Calculated properties

r²SCAN+rVV10//rev-vdW-DF2 run on CH₃C(O)CHC(CH₂)O_ads → CH₃C(O)CHC(CH)O_ads + H_ads on silicon-terminated CoSi₂(111) (remark: not checked against measurements) finished: ΔEr (each adsorbed species calculated separately) = -0.20 eV
rev-vdW-DF2//r²SCAN+rVV10 run on Mo(110) (clean surface), reaction Ru(tmm)(CO)3 → Ru(tmm)(CO)2* + CO* (Ru(tmm)(CO)3 = tricarbonyl(trimethylenemethane)ruthenium) at a full inhibitor layer of acetylacetone (enol) (bound by Hacac → C5H7O2* + ½ H2; 3.3 per nm²), less one molecule per cell,, 1.54 nm² periodic slab model (remark: not checked against measurements) finished: reaction energy from the separated reactants to the adsorbed products = -0.94 eV
r²SCAN+rVV10//rev-vdW-DF2 run on Co(CH₃C(O)CHC(CH₂)O)(acac)* dissociation into Co(acac)* and CH₃C(O)CHC(CH₂)O* on Co/Si-terminated CoSi(100), acac: acetylacetonate (remark: this method puts whole depositions too far uphill; the energy of spin polarization is rev-vdW-DF2's; the slab's lower magnetic state isn't used) finished: ΔEr (each adsorbed species calculated separately) = -0.60 eV
RPBE//rev-vdW-DF2 run on reaction CH₃C(CH₂)CCH* → CH₂C(CH₂)CCH* + H* on Ru/Si-terminated CsCl-type RuSi(110) (remark: not checked against measurements) finished: ΔEr (each adsorbed species calculated separately) = 0.88 eV
HSE06-D3(BJ)//r²SCAN+rVV10 run on amorphous HfO₂ film surface with an areal OH density of 6.7/nm², reaction O-H* + MoOF4 → O-MoOF3* + HF, 1.19 nm² periodic slab model (remark: not checked against measurements; one patch of a glass that a learned potential made) finished: reaction energy from the separated reactants to the adsorbed products = -1.58 eV, ΔE_rxn (separated reactants → separated products) = -0.94 eV, ΔE_rxn (separated reactants → separated products, surface annealed) = -1.52 eV, energy required to desorb the gaseous product = 0.64 eV
RPBE//rev-vdW-DF2 run on reaction C2H4* → 2 CH2* on Si-terminated ZrSi2(021) (axes c < a < b) (remark: not checked against measurements) finished: ΔEr (each adsorbed species calculated separately) = -0.08 eV
optB88-vdW//rev-vdW-DF2 run on the reaction CH3Cl* → CH3* + Cl* on Si-terminated TaSi2(10-12) (remark: not checked against measurements) finished: ΔEr (each adsorbed species calculated separately) = -1.78 eV
rev-vdW-DF2 run on AlH₃(N(CH₃)₃)* → AlH₃* + N(CH₃)₃* on Al/Ir-terminated IrAl(110) (remark: this method puts whole depositions too far uphill; a bond is so stretched that an adsorbate may be little more than its pieces) finished: ΔEr (each adsorbed species calculated separately) = 0.22 eV
optB88-vdW//r²SCAN+rVV10 run on amorphous Al₂O₃ film surface with an areal OH density of 7.2/nm², reaction O-H* + SiMe(NMe2)3 → O-SiMe(NMe2)2* + HNMe2 (SiMe(NMe2)3 = tris(dimethylamino)(methyl)silane), 1.11 nm² periodic slab model (remark: not checked against measurements; one patch of a glass that a learned potential made; the slab has a lower form) finished: ΔE_rxn (separated reactants → separated products) = -1.22 eV
optB88-vdW//rev-vdW-DF2 run on *CH₃CH₂CH₂CH → *CH₃CH₂CH₂C + *H on theta-CuAl₂(001) (Al-terminated) (remark: not checked against measurements) finished: ΔEr (each adsorbed species calculated separately) = 0.30 eV
r²SCAN+rVV10 run on amorphous SiO₂ film surface with an areal OH density of 4.1/nm², reaction benzaldehyde → C7H6O* (in which the surface's O-Si bond parts), 1.45 nm² periodic slab model (remark: not checked against measurements; one patch of a glass that a learned potential made; the slab has a lower form) finished: reaction energy from the separated reactants to the adsorbed products = -1.39 eV
r²SCAN+rVV10//rev-vdW-DF2 run on the reaction CH3CH2NHCH3* → CH3CHNHCH3* + H* on Rh(111) (remark: not checked against measurements; the slab's lower magnetic state isn't used) finished: ΔEr (each adsorbed species calculated separately) = -0.29 eV